First-principles data

crystal & space group & case & theory & remark & result & lab value \\
\hline
CaC2N2S2 & P-1 & In substituting for Ca, 1 in 6 & HISS & doubtful: the cell isn't fully relaxed & calculated largest E_g near the Fermi energy 2.304 eV; calculated energy gap between occupied and unoccupied states 1.021 eV; net spin magnetic moment per cell 1 μ_B; maximum site-projected spin moment 0.376 μ_B & - \\
In4Al2N5As & Cm & neutral vacancy on the N sublattice (V_{N}) (next to 1 Al), 36-atom cell, μ_i = μ_i(pure element) & MACE-MPA-0 (machine-learned potential) & - & formation enthalpy 1.73 eV & - \\
PH4I & P4/nmm & - & HSE06+D3 & - & calculated direct band gap 4.890 eV & - \\
Hf3Te2 & I4/mmm & two-dimensional crystal, 1L & LDA & - & calculated band gap 0.00 eV & - \\
Co8Ni & I4/mmm & neutral H interstitial, 27-atom cell, Ni-rich & r2SCAN & - & formation enthalpy 0.31 eV & - \\
ZrSnPtS6 & Cm & sheet, 1 layer & r2SCAN+rVV10 & - & direction-averaged hole mass m_h (harmonic mean) 0.409 m_0 & - \\
TaNbSn(100) & I4mm & film thickness 3.5 Å & PBEsol & - & calculated band gap 0.00 eV & - \\
TiMnIr2Co2Al2 & P-4m2 & neutral Ti antisite on the Al site (Ti_{Al}) (site 2 of 2), supercell size: 32 atoms & r2SCAN & - & average nearest-neighbor outward relaxation at the defect site -0.008 angstrom; largest atomic shift in the host crystal 0.039 angstrom & - \\
Pd5Au2Ag & Pbam & - & r2SCAN+SOC & - & density of states N(E) averaged over approximately E_F ± 0.4 eV 1.011 states/eV per atom & - \\
AlB2-type magnesium diboride(10-11) & - & film thickness 8.5 Å & optB86b-vdW & - & calculated band gap 0.00 eV & bulk MgB2 (P6/mmm): band gap = 0 eV (a metal, no gap) \\
MgHgPb2As4 & C2 & - & r2SCAN & - & atomic volume 29.7 Å³/atom & - \\
gold & R-3m & neutral O interstitial (O_{i}), 27-atom cell, μ_i = μ_i(pure element) & rVV10 & doubtful & formation enthalpy 0.94 eV & - \\